Compound	Symmetry	Case	Method	Remark	Result
indium gallium zinc oxide	P2/m	Ga vacancy complexed with Sn incorporated on the Ga sublattice, host with row-type Ga–Zn order, defect in charge state q = -2	r²SCAN	-	Bader charge of one O atom 1.4 Å from the defect center -1.25 e; Bader charge of one O atom 1.8 Å from the defect center -1.28 e; average Bader charge of 4 O atoms 2.9 Å from the defect center -1.29 e; average Bader charge of 4 Zn atoms 2.9 Å from the defect center 1.33 e; O QTAIM charge (single atom, 3.4 Å from the defect centre, lower-valued of 2 site types there) -1.30 e; Bader charge on a single O atom at 3.4 Å from the defect centre, the higher of 2 distinct values there -1.23 e
freestanding (001)-oriented HfO2 thin film 8 cation layers thick, cut from the ferroelectric orthorhombic Pca2_1 phase	-	polar along c, each face carrying 2 H2O per 26 Å² cell, with 1 H⁺ fewer on the positive face and 1 more on the negative face	r²SCAN+rVV10	not checked against measurements	expansion (+) or contraction (−) of the 1–2 cation layer spacing relative to bulk (numbering starts at the face the polarization points toward) -0.2 %; expansion (+) or contraction (−) of the 2–3 cation layer spacing relative to bulk (numbering starts at the face the polarization points toward) -0.6 %; expansion (+) or contraction (−) of the 3–4 cation layer spacing relative to bulk (numbering starts at the face the polarization points toward) -0.3 %; expansion (+) or contraction (−) of the 4–5 cation layer spacing relative to bulk (numbering starts at the face the polarization points toward) -0.2 %; expansion (+) or contraction (−) of the 5–6 cation layer spacing relative to bulk (numbering starts at the face the polarization points toward) -0.2 %; expansion (+) or contraction (−) of the 6–7 cation layer spacing relative to bulk (numbering starts at the face the polarization points toward) 0.1 %
amorphous SiO2 surface with 4.1 OH groups per nm²	-	band of the C-H stretch of CH bonded to two C (5 modes per cell) at the reacting site after the step O-H* + SiPh(OMe)3 → O-SiPh(OMe)2* + MeOH, in-plane cell area of 1.5 nm²	GGA-PBEsol	not checked against measurements; one small patch, and a learned potential made the glass; the product may have lower forms; rough, from few k-points	total in-plane IR intensity per cell (both components added) 17 km/mol
Mo((CH3)3CNH2)((CH3)3CN)(NH2) adsorbed on Mo/N-terminated β-Mo2N(001)	-	-	r²SCAN+rVV10//rev-vdW-DF2	the same calculation in rev-vdW-DF2 missed its lab check	formation energy relative to Mo(s), CH4(g), NH3(g) and H2(g) 2.81 eV
gas-phase electron-impact dissociative ionization e + PH2Cl → PH2⁺ + Cl + 2e	-	-	CCSD(T)//ωB97X-D3(BJ)	not checked against measurements	thermochemical threshold E_th(0 K) 13.04 eV
an adlayer of CN on Al-terminated Al3Ti(110)	-	1.4 nm² cell	optB88-vdW//rev-vdW-DF2	not checked against measurements; the surface itself rearranges; may be far too high, as forms that rebuild the surface were set aside	coverage-dependent average formation energy per adsorbate, θ = 7.1 nm⁻², relative to CH4, NH3 and H2 in the gas phase 1.81 eV; coverage-dependent average formation energy per adsorbate, θ = 8.6 nm⁻², relative to CH4, NH3 and H2 in the gas phase 1.92 eV
elementary step CH2CHCCH2* + * → CH2CHCCH* + H* on Mo(110)	-	-	r²SCAN+rVV10//rev-vdW-DF2	not checked against measurements	reaction energy at infinite separation of the adsorbed species -0.81 eV
gaseous SiMe2(NH2)2	-	name: diaminodimethylsilane	ωB97M-V//ωB97X-D3(BJ)	-	energy of the relaxed cation relative to the cation at the neutral geometry -0.70 eV
gaseous AlMe2(NiPr2)	-	name: (diisopropylamido)dimethylaluminium	B2GP-PLYP-D3(BJ)//ωB97X-D3(BJ)	not checked against measurements; the ion is at best metastable	adiabatic electron affinity -0.28 eV; vertical electron detachment energy of the anion 0.42 eV
interstitial H near the interface of pseudomorphic Al0.25Ga0.75As on GaAs(001)	-	5.6 Å into the Al0.25Ga0.75As from interface 1, bonded to 1 As + 1 Ga at charge +1, bonded to 1 Al at charge -1	r²SCAN	one site in one model; one charge is only metastable; the same calculation in HSE06 missed its lab check	(+1/0) charge transition level above the VBM of GaAs 0.90 eV
reaction CuCl* + Al* → AlCl* + Cu* on Al-terminated θ-CuAl2(001) precovered with 15.7 Al per nm²	-	in-plane cell area 1.46 nm²	RPBE//rev-vdW-DF2	the surface itself rearranges; an adsorbed state may be short-lived; the barrier may be too low, as DFT didn't follow the whole path; only an estimate, as no saddle converged	activation energy of the reverse reaction from the separately adsorbed products 0.87 eV
diamond cubic Si	Fd-3m	N on Si's site next to interstitial C, charge -1, C1 symmetry, local vibrational mode: the 3rd highest of 5	HSE06 at r²SCAN's lattice	-	harmonic vibrational frequency (64-site supercell, single k-point) 683 cm^-1
stack of monoclinic HfO2(010) between W(110) electrodes with 5.6 more O per nm²	-	interface #2	LAK	one small model of the interface; the same calculation in HSE06 failed its lab check on electron barriers	p-type Schottky barrier height (Fermi level to oxide VBM) 3.15 eV
YCo2B2	I4/mmm	r2SCAN structure	LAK + Boltzmann transport with a constant relaxation time	the same calculation in r2SCAN missed its lab check on Hall coefficients for a constant mean free path	ordinary Hall effect (OHE) coefficient in a weak a-axis magnetic field at 295 K (negative for electrons) 2.02 ×10⁻¹⁰ m³/C; ordinary weak-field Hall coefficient at 295 K with the field along the c axis (negative for electron-like carriers) 1.98 ×10⁻¹⁰ m³/C; direction-averaged initial slope dρ_H/dB of the ordinary Hall resistivity at 295 K (negative if electron-like) 2.01 ×10⁻¹⁰ m³/C
rearranged hydroxylated h-La2O3(0001) (OH-terminated) + 3.3 adsorbed HCl/nm²	-	removal of one surface atom as H2O(g), surface area of 1.20 nm² per cell	HSE06//r²SCAN+rVV10	not checked against measurements; a rebuilt layer, which a real surface needn't reach; an upper bound	energy required for removal at the least strongly held site found, any ligands being taken from the surface 1.29 eV
Cr substituting for B in free-standing single-layer h-BN	-	-	dielectric-dependent range-separated hybrid r²SCAN	such values missed their lab check	E(1+/0) - E_VBM 0.83 eV; (+1/0) charge transition level relative to the vacuum level -7.02 eV; acceptor ionization energy (0/1-) 6.08 eV; (0/-1) charge transition level relative to the vacuum level -1.76 eV
adsorbate-free GaSb(110)	-	reaction Te (adatom) + Sb (top layer) → Te (top layer) + Sb (adatom) (an adatom's exchange into the top layer), A = 1.58 nm² per surface cell	RPBE//r²SCAN+rVV10	not checked against measurements; a spin crossing wasn't calculated; a structure isn't fully relaxed; its electronic state is in doubt	ΔE‡ (from an intermediate) 0.91 eV; reverse barrier from an intermediate 1.09 eV
the reaction Al(CH3)3Br* → Al(CH3)3* + Br* on W(110)	-	-	rev-vdW-DF2	this method missed its lab check; a bond is so stretched that an adsorbate may be little more than its pieces; no saddle, as the path falls straight to the products; further bonds break past the saddle	maximum energy along the proposed reaction path, relative to the adsorbed reactant 0.14 eV
BaMgSi	P4/nmm	r2SCAN structure	HSE	its Fermi surface is small, so slight doping could change this greatly	resistivity–mean free path product for transport along a, constant-λ approximation 146 ×10⁻¹⁶ Ω m²; ρ₀λ product along c (constant mean free path approximation) 345 ×10⁻¹⁶ Ω m²; ρλ (constant λ, from direction-averaged σ) 181 ×10⁻¹⁶ Ω m²
elementary step RuO3(OH)* + * → RuO4* + H* on Ru(10-15)	-	-	harmonic transition-state theory on rev-vdW-DF2	this method missed its lab check on barriers	log10 k_fwd (s⁻¹) at 200 °C 4.2; log10 k_fwd (s⁻¹) at 300 °C 5.7; log10 k_fwd (s⁻¹) at 400 °C 6.8; log10 of the reverse reaction rate per site in s⁻¹ at unit coverages and 300 °C 3.7
hydroxylated α-Al2O3 (0001) facet with bridge-bonded OH at a surface concentration of 15.3/nm²	-	Cl atom (bonded to Ta; accepting 2 H bonds from O; one of 5 alike) of intact adsorbed TaCl5, surface coverage 0.73 nm⁻²	HSE06 ΔSCF on r²SCAN+rVV10 geometries	not checked against measurements; a bond of the surface opens	Cl 2p3/2 XPS chemical shift with respect to the Cl atom of gas-phase TaCl5 that is bound to Ta and lies 2.32 Å from its non-hydrogen neighbour -2.32 eV
adsorbed O atom on CH2CHCH2-precovered Ir(111), CH2CHCH2 precoverage 2.9 × 10¹⁴ cm⁻²	-	in-plane cell area 1.03 nm²	rev-vdW-DF2	-	net Bader charge of the adsorbate -0.82 e; work function shift upon adsorption 0.10 eV; wavenumber of the stiffest harmonic adsorbate mode 485 cm^-1
vapor-phase conversion of MoO2I2 and SiCl3 into MoO2I and SiCl3I by an abstraction mechanism	-	-	ωB97X-D3(BJ)	-	charge on Mo in the first product from Hirshfeld population analysis 0.79 e; length of the new silicon–iodine bond in the second reaction product 2.39 Å; Si-I Mayer BO (bond formed, product 2) 1.24; net charge on Si in the second product from Hirshfeld population analysis 0.29 e
PtTl2	I4/mcm	r²SCAN geometry	HSE06 + Boltzmann transport with a constant relaxation time	the same calculation in r2SCAN missed its lab check on Hall coefficients for a constant mean free path; a component's sign depends on the scattering that is assumed	ordinary Hall effect (OHE) coefficient in a weak a-axis magnetic field at 295 K (negative for electrons) 1.45 ×10⁻¹⁰ m³/C; ordinary weak-field Hall coefficient at 295 K with the field along the c axis (negative for electron-like carriers) -1.74 ×10⁻¹⁰ m³/C; direction-averaged initial slope dρ_H/dB of the ordinary Hall resistivity at 295 K (negative if electron-like) 0.384 ×10⁻¹⁰ m³/C